{"formula": "ZrNbRuC", "sg": "P63mc", "xc": "DFT-r2SCAN", "average volume per atom [Å^3/atom]": 14.6}
{"formula": "double perovskite NaLa2TaO6", "case": "under biaxial strain of -1.6% in the (010) plane", "xc": "DFT-PBEsol", "ΔE vs. the undeformed cell [meV/atom]": 3.693, "mean in-plane stress σ∥ (positive = tensile) [GPa]": -2.769}
{"formula": "NaCaAt3", "sg": "P63/mmc, No. 194", "case": "pressurized to 3 GPa", "xc": "DFT-PBEsol", "minimum optical phonon frequency ω_min at the Γ point (imaginary modes negative) [cm-1]": -67.87, "average high-frequency dielectric constant": 4.987, "zero-frequency electronic refractive index (directional average)": 2.233, "refractive index difference ne − no": -0.098}
{"formula": "NbMo2Al", "sg": "Ama2, No. 40", "xc": "DFT-r2SCAN", "density of states within about 0.2 eV of the Fermi energy [states/eV per atom]": 0.632}